Simulation summary

NaSr2AcS4 (P2/m); r2SCAN+rVV10; hole mass (at 5° from [101]) 0.83 m_e; hole mass (along b) 2.1 m_e; hole mass (at 4° from [10−1]) 3.0 m_e
trigonal Br<sub>6</sub>CdLaNa (P-31c); r2SCAN+rVV10; hole mass (in the ab plane) 16 m_e; hole mass (along c) 2.0 m_e
trigonal LaCu<sub>2</sub>CmO<sub>4</sub> (P-3m1); r2SCAN meta-GGA; hole mass (in the ab plane) 13 m_e; hole mass (along c) 42 m_e
monoclinic C<sub>3</sub>H<sub>10</sub>I<sub>3</sub>NO<sub>3</sub>Pb (C2); r2SCAN+rVV10; hole mass (along b) 0.38 m_e; hole mass (along c) 1.3 m_e
triclinic C<sub>32</sub>H<sub>22</sub>Cl<sub>2</sub>N<sub>2</sub>O<sub>4</sub>Pd (P-1); r2SCAN+rVV10; hole mass (along [10−1]) 4.7 m_e
trigonal Cl<sub>6</sub>CsPbRh (P312); r2SCAN+rVV10; hole mass (in the ab plane) 26 m_e; hole mass (along c) 8.5 m_e
triclinic C<sub>14</sub>H<sub>10</sub>ClNO<sub>3</sub>S (P-1); r2SCAN+rVV10; hole mass (along [110]) 2.3 m_e; hole mass (at 3° from [1−10]) 6.1 m_e
beta-NbO<sub>5</sub>P (P2<sub>1</sub>/c); r2SCAN meta-GGA; hole mass (along b) 2.6 m_e; hole mass (at 11° from the normal to the ab plane) 4.6 m_e; hole mass (at 11° from a) 30 m_e
LuSBr (Pmmn); r2SCAN+rVV10; hole mass (along b) 0.42 m_e; hole mass (along a) 0.69 m_e; hole mass (along c) 4.6 m_e
MnO(OH) (Pnma); r2SCAN+U; hole mass (along b) 3.1 m_e; hole mass (along a) 5.3 m_e; hole mass (along c) 6.3 m_e
trigonal La<sub>10</sub>MgO<sub>30</sub>Ti<sub>7</sub> (P3); r2SCAN meta-GGA; hole mass (in the ab plane) 2.8 m_e
rhombohedral BrIrTe<sub>2</sub> (R3m); r2SCAN+rVV10; hole mass (in the ab plane) 1.4 m_e; hole mass (along c) 1.8 m_e
celsian-type Al<sub>2</sub>BaGe<sub>2</sub>O<sub>8</sub>; r2SCAN meta-GGA; hole mass (at 5° from [10−1]) 5.9 m_e; hole mass (at 25° from the normal to the ab plane) 22 m_e
monoclinic FeMg<sub>2</sub>O<sub>8</sub>Ta<sub>2</sub> (C2/c); r2SCAN+U; hole mass (along c) 35 m_e; hole mass (along b) 50 m_e
FeGeSe (P21/c); r2SCAN meta-GGA; hole mass (at 6° from the normal to the ab plane) 2.0 m_e; hole mass (along b) 3.0 m_e; hole mass (at 6° from a) 7.4 m_e
orthorhombic CaGd<sub>2</sub>O<sub>4</sub> (Pnma); r2SCAN meta-GGA; hole mass (along a) 3.6 m_e; hole mass (along b) 5.8 m_e; hole mass (along c) 9.5 m_e
Ca2MgWO6 (I4/m); r2SCAN meta-GGA; hole mass (in the ab plane) 4.0 m_e; hole mass (along c) 2.2 m_e
LiTl2Np3O12 (R-3m); r2SCAN meta-GGA; hole mass (in the ab plane) 2.0 m_e; hole mass (along c) 3.1 m_e
La2CuIrO6 (C2/m); r2SCAN meta-GGA; hole mass (at 6° from c) 4.4 m_e; hole mass (along b) 4.5 m_e; hole mass (at 6° from the normal to the bc plane) 21 m_e
orthorhombic C<sub>12</sub>H<sub>12</sub>NaO<sub>12</sub>Y (C222<sub>1</sub>); r2SCAN+rVV10; hole mass (along c) 1.0 m_e
monoclinic AgCrS<sub>4</sub>Ti (P2/m); r2SCAN meta-GGA; hole mass (at 21° from [10−1]) 0.30 m_e; hole mass (along b) 1.4 m_e; hole mass (at 19° from [101]) 1.9 m_e
C1 Dy2 N2 O2 (P-3m1); r2SCAN meta-GGA; hole mass (in the ab plane) 2.8 m_e; hole mass (along c) 3.3 m_e
hexagonal GaLa<sub>3</sub>MnSe<sub>7</sub> (P6<sub>3</sub>); r2SCAN+rVV10; hole mass (in the ab plane) 2.0 m_e; hole mass (along c) 2.8 m_e
AlSiTe (R-3m); r2SCAN+rVV10; hole mass (in the ab plane) 1.1 m_e; hole mass (along c) 0.16 m_e